Simulation summary

Within HSE06, Pd on Si's site in zinc-blende SiGe [F-43m] (an ordered alloy, charge -1, spin 1/2, about C1 symmetry, nucleus: Si with 4 Ge at 2.40 to 2.41 Å, 3.79 Å from the atom with the most spin) (remark: not the lowest state that a search found; the ground state is unsure; sensitive to the k-mesh; rough, as it's sensitive to the k-mesh; the isotropic part lacks core polarization) is found to have a smallest-magnitude principal value of the ²⁹Si hyperfine tensor of -31.8 MHz, an intermediate-magnitude principal value of the ²⁹Si hyperfine tensor of -33.9 MHz and a largest-magnitude principal component of A(²⁹Si) of -45.9 MHz.
Within RPBE//r²SCAN+rVV10, the reaction O-H* + O-AlCl2* → (O)2AlCl* + HCl (later ligand exchange; following O-H* + AlCl3 → O-AlCl2* + HCl; the grafted Al is bonded to one O and two OH of the surface) on amorphous Ta2O5 with an areal OH density of 4.7 groups/nm² (surface supercell of 1.27 nm²) (remark: not checked against measurements; one patch of a glass that a learned potential made) is found to have a reaction energy including product desorption of 0.92 eV, a reaction energy ΔE before by-product desorption, products adsorbed of 0.87 eV and a product desorption energy of 0.05 eV.
Within r²SCAN+rVV10//rev-vdW-DF2, the reaction Rh(hfac)(CO)2(g) + 17/2 H2(g) → Rh(s) + 4 CO(g) + 3 CH4(g) + 6 HF(g) (hfac: hexafluoroacetylacetonate) (remark: this method missed its lab check, putting depositions too far uphill) is found to have an electronic energy change of the reaction, ΔE of -3.13 eV, a Gibbs free energy change at 200 °C for gaseous reactants and products each at 1 bar of -5.60 eV, a Gibbs free energy change at 300 °C for gaseous reactants and products each at 1 bar of -6.29 eV and a Gibbs free energy change at 400 °C for gaseous reactants and products each at 1 bar of -6.96 eV.
Within r²SCAN on r²SCAN+rVV10 geometries, an N atom (in C12H31MoN4; bonded to H, 2 C and Mo; donating an H bond to O) of reacted Mo(NtBu)2(NMe2)2 (turned into C12H31MoN4 (with H from the slab, on O)) on (OH + H)/Si(100)-(2×1) (one pair per dimer, all OH on one side of the row) (adsorbed at a surface density of 0.42 × 10¹⁴ per cm²) (remark: the surface is metastable, as it has a lower form; other products may be lower) is found to have a ground-state Bader charge of N of -1.15 e, a net Bader charge of the core-ionized nitrogen atom, core-hole charge included of -1.22 e and an adsorbate Bader electron gain in the core-hole state (overstates charge transfer) of 0.12.
The recoil ejection of SiH from the surface of 4H-SiC(0001), with one H on each top Si atom (kick 25° from the outward normal at a random open azimuth to the group SiH as a whole, which has 3 Si-C bonds to the surface and whose Si lies 1.49 Å below the highest atom, 0.98 nm² cell at 0 K) was studied in r²SCAN molecular dynamics (remark: not checked against measurements), where its threshold recoil energy Eth equals 14.5 eV and its ratio of the recoil energy threshold to the removal energy with atoms held fixed equals 1.41.
A neutral B atom on Ga's site in clean (110) surface of GaSb (surface supercell of 1.58 nm²) was studied in r²SCAN+rVV10, where its q_Bader(B), first atomic layer equals -0.37 e, its Bader atomic charge of B in layer 2 equals -0.36 e, its Bader charge of B in the third atomic layer equals -0.34 e, its q_Bader(B), fourth atomic layer equals -0.33 e and its Bader partial charge on boron in the 6th atomic layer equals -0.33 e.
a substrate-free Hf0.5Zr0.5O2 film 6 cation layers thick, cut parallel to the (-111) plane of the monoclinic P21/c crystal (Sc-doped on Hf sites, 2 Sc and 1 O vacancy per 44 Å² cell, Hf and Zr alternating by plane, bare, dopants in the second cation layer) was studied in r²SCAN on r²SCAN+rVV10 geometries (remark: the same calculation in r2SCAN+rVV10 missed its lab check; includes a move of the O vacancy to the surface), where its E_seg, energy with the dopants at the segregated site minus that with them at the film center equals -0.292 eV per Sc.
Within PBEsol, antisite mixing between the sublattices of VSi2 [#180] (long-range order parameter S = 0.76 (S = 1 fully ordered, S = 0 fully random), ferromagnetic starting moments) is found to have an average local moment magnitude of 0.00 μ_B and a max. abs. site magnetic moment of 0.01 μ_B.
An ordered monolayer of the carboxylic acid C7H6O2 (R-COOH → RCOO* + H*, R = phenyl, H* on a surface anion) on bare rutile TiO2(110) (areal density 2.61 nm⁻², 1-molecule supercell) was studied in optB88-vdW on rev-vdW-DF2 geometries (remark: this kind of calculation missed its lab check; sensitive to the slab's thickness; such changes were mostly too negative), where its ΔΦ (vacuum level shift, no band bending) equals -1.83 eV.
Within rev-vdW-DF2, an ordered monolayer of the aminosilane C22H49NSi (O-H* + R-SiMe2(NMe2) → O-SiMe2R* + HNMe2, R = octadecyl) on hydroxylated α-Al2O3(1-102), with 4.1 terminal OH and 4.1 bridging OH per nm² (2.74 molecules per nm², 2 per cell) is found to have a number of gauche defects in the tails of 0 per cell, an average number of molecule–surface bonds of 1 per molecule and a mean bonding distance between silicon in the molecule and oxygen in the surface of 1.65 angstrom.
The reaction Mg (adatom) + Al (top layer) → Mg (top layer) + Al (adatom) (an adatom's exchange into the top layer) on clean (110) surface of AlAs (surface supercell of 1.36 nm²) was studied in RPBE//r²SCAN+rVV10 (remark: not checked against measurements), where its forward reaction barrier, Ea,fwd equals 1.34 eV.
Within optB88-vdW on rev-vdW-DF2 geometries, an ordered monolayer of the carboxylic acid C5H10O2 (R-COOH → RCOO* + ½ H2, R = butyl) on pristine Pd(111) (remark: this kind of calculation missed its lab check; r2SCAN+rVV10's magnetism here may be an artefact) is found to have a molecular areal density of lowest energy per molecule (candidates 3.81, 4.36 and 5.09) of 4.36 molecules/nm².
Within rev-vdW-DF2, SiHI2/NbSi2(10-12) (Si termination, CH3 precoverage 7.8 nm⁻²) (A = 1.53 nm²) (remark: the surface itself rearranges; the layer rearranges into a higher form than its reference, and a lower one may exist; an adsorbate has partly split; may include a further rebuilding of the surface) is found to have a net charge of the adsorbed species by Bader analysis of -0.85 e, a work function shift upon adsorption of 0.37 eV and an upper end of the adsorbate's harmonic vibrational spectrum of 1518 cm-1.
Within HSE06 on r²SCAN geometries, the recoil ejection of O from the surface of bare hexagonal La2O3(0001) (1.20 nm² slab at 0 K, outermost O launched along the outward normal, 3 bonds to substrate La) (remark: not checked against measurements; may be of another electronic state than r2SCAN's) is found to have an energy to remove a neutral O atom to infinity without relaxation of 9.52 eV.
polar orthorhombic (Pca21) HfO2 with Sc on 6.25% of the cation sites and compensating vacancies on 1.56% of the O sites (+3% biaxially strained (001) film, disorder represented by a single Hf30Sc2O63 SQS, concerted polarization flip via Pbcm as the oxygens pass between cations from one side of their plane to the other) was studied in r²SCAN+rVV10 (remark: not checked against measurements), where its energy barrier for polarization reversal equals 171.4 meV per formula unit, its energy of the switched state relative to the initial state, with the dopant sites unchanged equals 2.4 meV per formula unit and its spontaneous polarisation along c, taken as half the switched charge equals 72.3 μC/cm2.
Within LAK on r²SCAN geometries, an O atom (bonded to 3 In and 2 Zn at 1.98 to 2.53 Å) in In-Zn-O in the amorphous phase (In:Zn at. ratio 2:1) (non-defective cell, melt-quench realization 6) (remark: such values missed their lab check; a learned potential made the glass) is found to have a ¹⁷O QCC (C_Q) of -1.98 MHz.
Within rev-vdW-DF2//r²SCAN+rVV10, the reaction O-ZnCl* + H2O → O-Zn(OH)* + HCl (co-reactant's ligand exchange; following O-H* + ZnCl2 → O-ZnCl* + HCl; the grafted Zn is bonded to one O and one OH of the surface) on hydroxylated wurtzite ZnO(0001), with 5.6 bridging OH per nm² (1.08 nm² cell) (remark: not checked against measurements; the polar slab has an unscreened field; the reference surface relaxed to a lower form; the surface rearranged as it relaxed) is found to have an E_rxn at the preferred site among those considered (non-interacting reactants to non-interacting products) of 0.84 eV.
Within HSE06 (relaxed in HSE06), interstitial O in amorphous In-Ga-Zn-O with an In:Ga:Zn atomic ratio of 1:3:2 (site whose relaxed q = 0 state is a peroxy group, bonds in Å: first O to Ga 1.92 and Zn 2.12, second O to Ga 1.89 and Zn 2.00) (remark: a learned potential made the glass; not checked against measurements, and a related check on crystals missed; one site in one model; includes a lasting rearrangement of the glass) is found to have an Ec − ε(1-/2-) of 1.56 eV, an ε(0/2-) − Ev of 1.71 eV and an ε(1-/2-) − Ev of 1.29 eV.
The band of the rock of CH3 bonded to N (the higher in wavenumber of 2 such; one mode per cell) at the reacting site after the step O-HfCl3* + Me2NNH2 → O-HfCl2(NHNMe2)* + HCl (earlier: HfCl4 binds at O-H and loses Cl as HCl) on low-cristobalite SiO2(101) (single-silanol coverage: 4.9 nm⁻²) (simulation cell of 1.6 nm²) was studied in PBEsol (remark: not checked against measurements; the product may have lower forms), where its out-of-plane IR intensity per cell equals 2.6 km/mol.
Within PBEsol on HSE06 geometries, the Ca–vacancy complex (Ca_{Al}–Vac_{N}) in AlN (charge +1, spin 1/2, about Cs symmetry, nucleus: Al with 4 N at 1.87 to 1.93 Å, 2.97 Å from the atom with the most spin, mean of 2 alike) is found to have a N↑ − N↓ in the atom's Voronoi cell of 0.003 electrons.
The C–Ti complex (C_{O}–Ti_{Hf}) in ferroelectric orthorhombic HfO2 (charge +1, spin 1/2, on the O site with 3 Hf at a mean 2.10 Å, about C1 symmetry, nucleus: O with 1 C at 1.41 Å, 2 Hf at 2.18 to 2.42 Å and 1 Ti at 2.20 Å, 1.41 Å from the atom with the most spin) was studied in HSE06 (remark: this charge is never the stable one; the electron may be partly the host's own), where its Np↑ − Np↓ in the atom's PAW sphere equals 0.058 electrons.
Bi migration by the vacancy mechanism in Ag [Fm-3m] (on Ag's site, paired with a vacancy of Ag) was studied in r2SCAN, where its QTAIM (Bader) net atomic charge of Bi at the saddle point equals 0.19 e, its local magnetic moment on Bi in the transition state equals 0 μ_B, its saddle-point relaxation volume equals 9.0 Å^3 and its shortest Bi–Ag separation in the transition-state geometry equals 2.93 angstrom.
the elementary step Mo((CH3)3CN)2(N(CH3)2)2(ads) → Mo((CH3)3CN)2(N(CH3)2)(ads) + N(CH3)2(ads) on CO-precovered Mo(110) (9.1 CO nm⁻²) (A = 1.75 nm²) was studied in optB88-vdW//rev-vdW-DF2 (remark: the same calculation in rev-vdW-DF2 missed its lab check on clean surfaces' barriers; any barrier to entering the layer is left out), where its apparent activation barrier, referenced to the gas-phase reactant equals -1.41 eV.
Within optB88-vdW//rev-vdW-DF2, the reaction Co(tmeda)(CH3)Cl* + H* → Co(tmeda)Cl* + CH4* on Al/Co-terminated CoAl(110) (tmeda: tetramethylethylenediamine) (remark: the same calculation in rev-vdW-DF2 missed its lab check; the path's real top is probably higher; only an estimate, as no saddle converged; further bonds break past the saddle) is found to have an E_act vs. separately adsorbed reactants of 1.03 eV.